Simulation summary

P_W in WSi<sub>2</sub>(112) (tetragonal, Si-terminated, site depth 1.2 Å) (off-site relaxation of P) was studied in BEEF-vdW on rescaled rev-vdW-DF2 geometries (remark: the same calculation in rev-vdW-DF2 missed its lab check on pure metals), where its ΔE<sub>sub</sub> (P from PH<sub>3</sub>(g) − 3/2 H<sub>2</sub>(g), W to W(s)) equals 1.67 eV and its E<sub>segr</sub> from a like site at 5.1 Å depth to this site (negative if exothermic) equals -2.21 eV.

Within rev-vdW-DF2, the W_Al defect 5.5 Å beneath the Al-terminated (110) surface of γ-TiAl (indices given with respect to the four-atom unit cell) (remark: this method missed its lab check on pure metals) is found to have a reaction energy ΔE for host + W(s) → W-substituted host + Al(s) of 0.91 eV.